monoclinic Rb2PoSe4 in C2/m, no. 12 | DFT-HSE06 | calculated band gap: 1.63 eV